Formula & System & Theory & Remark & Barrier to hop into a neighbouring Ru vacancy [eV] \\
\hline
B-for-Ru substitution in amorphous Ru$_{80}$P$_{20}$ & average over sites & r2SCAN meta-GGA & not checked against measurements; a learned potential made the glass; sites were chosen for an easy hop of the host's atom & 0.88 \\
Nb-for-Ru substitution in amorphous Ru$_{50}$Ti$_{50}$ & average over sites & PBEsol on r2SCAN geometries & not checked against measurements; a learned potential made the glass; only 2 sites gave a value; sites were chosen for an easy hop of the host's atom & 0.50 \\
Mg-for-Ru substitution in amorphous Ru$_{50}$Ti$_{50}$ & average over sites & r2SCAN meta-GGA & not checked against measurements; a learned potential made the glass; only 2 sites gave a value; sites were chosen for an easy hop of the host's atom & 0.37 \\